{"formula": "amorphous SiO₂ slab bearing 4.1 OH per square nanometer of surface", "case": "band of the antisymmetric Si-Cl stretch of Cl bonded to Si (the lower in wavenumber of 2 such; one mode per cell) at the reacting site after the step O-H* + SiCl4 → O-SiCl3* + HCl, 1.5 nm² cell", "xc": "PBEsol", "remark": "not checked against measurements; one small patch, and a learned potential made the glass; another conformer than in r2SCAN+rVV10; the product may have lower forms", "out-of-plane IR intensity per cell [km/mol]": 44}